| Compound | Space group | Method | Result |
|---|---|---|---|
| TiTaMoCo | F-43m | DFT (r2SCAN) | average Bader volume of Ti 9.8 Å3; average Bader volume of Ta 15.6 Å3; average Bader volume of Mo 19.0 Å3; average Bader volume of Co 15.3 Å3 |
| orthorhombic Ba2SrGa2Sn2 | Immm, no. 71 | DFT (r2SCAN) | average Bader volume of Ba 32.5 Å3; average Bader volume of Sr 22.6 Å3; average Bader volume of Ga 28.9 Å3; average Bader volume of Sn 45.5 Å3 |
| tetragonal Cr4Mn5 | I4/mmm, no. 139 | DFT (r2SCAN) | average Bader volume of Cr 14.1 Å3; average Bader volume of Mn 14.4 Å3 |
| tetragonal MgAu2F12 | P-4m2, no. 115 | r2SCAN+rVV10 | average Bader volume of Mg 5.7 Å3; average Bader volume of Au 12.0 Å3; average Bader volume of F 14.2 Å3 |
| Pt3SnBi5 | P2/m | r2SCAN+rVV10 | average Bader volume of Pt 24.4 Å3; average Bader volume of Sn 23.1 Å3; average Bader volume of Bi 27.2 Å3 |
| hexagonal Na9Sn4 | P6_3/mmc, no. 194 | DFT (r2SCAN) | average Bader volume of Na 11.8 Å3; average Bader volume of Sn 64.3 Å3 |
| monoclinic Y2Sc3Ru2 | C2/m, no. 12 | DFT (r2SCAN) | average Bader volume of Y 19.0 Å3; average Bader volume of Sc 15.9 Å3; average Bader volume of Ru 36.4 Å3 |
| monoclinic Li3CeBi2Se6 | C2/m, no. 12 | DFT (r2SCAN) | average Bader volume of Li 4.2 Å3; average Bader volume of Ce 21.2 Å3; average Bader volume of Bi 23.2 Å3; average Bader volume of Se 36.1 Å3 |